- alpha-NaS (P-62m, hexagonal): HSEsol theoretical bandgap energy 1.88 eV